At the DFT-r2SCAN level, a neutral Zn vacancy in MgCdZn2O4 [P-42m] (32-atom cell) shows a total magnetic moment per cell of 2 μ_B and a largest single-site spin moment (m_max) of 0.308 μ_B.
According to EAM (force field), Al3Cu4Ag [P3m1, No. 156] has a shear modulus (VRH average) of 28.18 GPa, a Hill Young's modulus EH of 77.32 GPa, an elastic stiffness c11 of 142.2 GPa, an elastic stiffness c12 of 91.63 GPa, an elastic stiffness c13 of 72.11 GPa and an elastic stiffness c33 of 150.1 GPa.
At the DFT-HSE06 level, MnTiSrBaSe6 [P3m1, No. 156] shows a calculated energy band gap of 0.0 eV.
According to vdW-DF, ZnIrLa [P31m, No. 157] has a density of states within about 0.4 eV of the Fermi energy of 0.496 states/eV per atom.